DFT results

Within HSE06, a (112̄0) slab of ZnInF₆ in R3̄ (13.2 Å thick) (remark: doubtful: it includes the strain energy of another functional's geometry) is found to have a surface energy γ of 0.4 J m-2. Within LDA, a (010) slab of monocalcium aluminate (CaAl₂O₄) in P2₁/m (7.5 Å thick) (remark: doubtful: it includes the strain energy of another functional's geometry) is found to have a surface energy γ of 1.4 J m-2. A (100) slab of InAl₄N₅ in I4̄ (14.2 Å thick) was studied in r2SCAN+SOC, where its surface energy γ equals 3.6 J m-2. Within LDA, a (001) slab of AuSn₃Sb in P2₁/c (17.8 Å thick) (remark: doubtful: it includes the strain energy of another functional's geometry) is found to have a surface energy γ of 0.4 J m-2. Within r2SCAN, a (110) slab of La₆CN₂ in P1̄ (9.2 Å thick) (remark: doubtful: it includes the strain energy of another functional's geometry) is found to have a surface energy γ of 0.8 J m-2. The (001) surface of TeSe in P212121 (11.0 Å film) was studied in HSE06 (remark: doubtful: it includes the strain energy of another functional's geometry), where its surface energy γ equals 0.0 J m-2. Within r2SCAN, the (100) surface of PuPt2Si2 in P4/nmm (4.2 Å film) (remark: not the ground state; doubtful: it includes the strain energy of another functional's geometry) is found to have a surface energy γ of 1.4 J m-2. The (010) surface of CoPt3Ni3 in Imm2 (7.2 Å film) was studied in EAM (force field), where its surface energy γ equals 2.3 J m-2. Within PET-OMat-S (machine-learned potential), a (100) slab of Y₃Sc₂InN₆ in C2/m (10.0 Å thick) is found to have a surface energy γ of 2.2 J m-2. Within PET-OMat-S (machine-learned potential), a (112̄0) slab of AgZnGa in P3m1 (4.4 Å thick) is found to have a surface energy γ of 0.7 J m-2. Within HSE06, the (110) surface of RuRhAl2 in Fm-3m (8.4 Å film) (remark: doubtful: it includes the strain energy of another functional's geometry) is found to have a surface energy γ of 2.5 J m-2. A (100) slab of SrCu₂As₂ in P4/nmm (8.5 Å thick) was studied in HSE06 (remark: doubtful: it includes the strain energy of another functional's geometry), where its surface energy γ equals 0.8 J m-2. Within r2SCAN, a (0001) slab of BiAs₃ in R3̄m (11.0 Å thick) is found to have a surface energy γ of 0.1 J m-2. A (010) slab of Cs₂SnHg₂Te₄ in C2/m (9.4 Å thick) was studied in HSE06, where its surface energy γ equals 0.2 J m-2. Within PBEsol, a (010) slab of MgZr₃Pt₂PdIn₂ in Amm2 (13.1 Å thick) is found to have a surface energy γ of 1.8 J m-2. The (100) surface of GaAlSb2 in Pmn21 (17.3 Å film) was studied in rev-vdW-DF2 (remark: doubtful: it includes the strain energy of another functional's geometry), where its surface energy γ equals 0.6 J m-2. Within PBEsol, a (101̄0) slab of MgLaPd₂Ge₂ in P3̄m1 (11.2 Å thick) is found to have a surface energy γ of 1.6 J m-2. Within r2SCAN, a (100) slab of Nb₂WTiO₈ in Cmmm (3.4 Å thick) is found to have a surface energy γ of 1.4 J m-2. A (110) slab of MgRuNiAl in F4̄3m (16.8 Å thick) was studied in PBEsol, where its surface energy γ equals 2.0 J m-2. A (101̄0) slab of 2H-silver aluminate (12.5 Å thick) was studied in HSE06, where its surface energy γ equals 0.8 J m-2. The (10-10) surface of Nb4W3Mo2 in P-3m1 (7.8 Å film) was studied in r2SCAN+SOC (remark: doubtful: it includes the strain energy of another functional's geometry), where its surface energy γ equals 3.2 J m-2. Within HISS, the (100) surface of Fe3Pt in I4/mmm (3.7 Å film) (remark: doubtful: it includes the strain energy of another functional's geometry) is found to have a surface energy γ of 1.7 J m-2. Within PET-OMAD-S (machine-learned potential), the (010) surface of Ba3SiI2 in Fddd (6.9 Å film) is found to have a surface energy γ of 0.2 J m-2. The (11-20) surface of FrRuF6 in R-3m (12.2 Å film) was studied in PBEsol, where its surface energy γ equals 0.1 J m-2. A (101̄0) slab of Ca₃PtAl₃Sn₂ in P6̄2m (6.3 Å thick) was studied in LDA (remark: doubtful: it includes the strain energy of another functional's geometry), where its surface energy γ equals 1.1 J m-2. Within r2SCAN+SOC, the (100) surface of Sc2Cu2Sn in P4/mbm (10.6 Å film) is found to have a surface energy γ of 1.5 J m-2. A (010) slab of Cs₂BeO₂ in C2/m (11.7 Å thick) was studied in SG4 (remark: doubtful: it includes the strain energy of another functional's geometry), where its surface energy γ equals 0.1 J m-2. Within LDA, a (010) slab of Pd₅Te in Cmmm (11.5 Å thick) (remark: doubtful: it includes the strain energy of another functional's geometry) is found to have a surface energy γ of 2.1 J m-2. Within r2SCAN+rVV10, a (112̄0) slab of IrRh₂CoAl₄ in R3̄m (6.2 Å thick) (remark: doubtful: it includes the strain energy of another functional's geometry) is found to have a surface energy γ of 2.3 J m-2. A (010) slab of Si₃C₂Ge in Cm (9.3 Å thick) was studied in LDA (remark: doubtful: it includes the strain energy of another functional's geometry), where its surface energy γ equals 1.5 J m-2. A (001) slab of cadmium metagermanate perovskite in Pnma (10.5 Å thick) was studied in HSEsol+SOC (remark: doubtful: it includes the strain energy of another functional's geometry), where its surface energy γ equals 1.1 J m-2. A (010) slab of Sc₅TiAs₆ in C2/m (11.4 Å thick) was studied in r2SCAN+SOC (remark: doubtful: it includes the strain energy of another functional's geometry), where its surface energy γ equals 1.4 J m-2.